LAK on r2SCAN geometries run on amorphous-phase Ga₂O₃, Ga atom (bonded to 5 O; to 4 O without the defect; 3.42 Å from the defect) at an O vacancy holding one H (charge +1; as H on metal; the missing O was bonded to 3 Ga; nearest metals Ga at 1.8 Å, Ga at 2.0 Å, Ga at 2.3 Å, Ga at 3.1 Å and Ga at 3.2 Å) (remark: such values missed their lab check; a learned potential made the glass; the sign means little, as η is near 1) finished: gallium-71 quadrupolar coupling C_Q = -11.6 MHz
r²SCAN run on Mo [Im-3m], free-standing 0.94 nm diameter [111] nanowire, 12 atoms per repeat (remark: magnetic here, unlike the bulk, perhaps spuriously; functionals differ widely on its moments; another spin state competes) finished: maximum magnetic moment per atomic site = 0.12 μB, lowest site magnetic moment (largest moment taken as positive) = -0.01 μB, summed site magnetic moments Σm_i per 12-atom cell = 0.75 μB
TASK run on C interstitial near the SiO₂/4H-SiC(112̄0) interface, 0.9 Å into the amorphous SiO2 from interface 1, bonded to 1 C + 1 O at charge +2, bonded to 1 O at charge -2 (remark: one site in one model; includes a wider rearrangement of the stack; the defect moves or rebonds away from this site; not converged with the cell's size; its depth differs with its charge; the same calculation in HSE06 missed its lab check) finished: effective U for charge state 0 = 3.21 eV, effective U for charge state -1 = -0.84 eV
ωB97M-V//ωB97X-D3(BJ) run on gas-phase electron-impact dissociative ionization e + RuF₂(OH) → RuF₂⁺ + OH + 2e (remark: not checked against measurements) finished: thermodynamic threshold (T = 0 K) = 12.70 eV